Simulation summary

r²SCAN+U run on V4O9 (Pnma) finished: V 3d PDOS at EF (states/eV/V atom) = 0.25, O 2p PDOS at EF (states/eV/O atom) = 0.031
r²SCAN run on CaGa₃CmO₇ (P2₁, No. 4) finished: Ca-site Vzz = -4.27 ×10²¹ V/m², quadrupole asymmetry parameter for calcium = 0.24, absolute value of the nuclear quadrupole coupling constant of calcium = 4.21 MHz, max. NQR freq. (Ca) = 0.897 MHz
HSE06 run on ordered Ag₃AuSe₁.₅S₀.₅ (C2, No. 5) finished: calculated direct gap Eg^dir = 0.91 eV, calculated band-gap energy (incl. SOC) = 0.92 eV, calculated minimum direct band gap with spin-orbit coupling = 0.92 eV
r²SCAN+rVV10 run on PdTeI (P4₂/mmc, No. 131) finished: Im ε_inter at ħω = 3 eV = 8.4, Im ε_inter at ħω = 5 eV = 2.4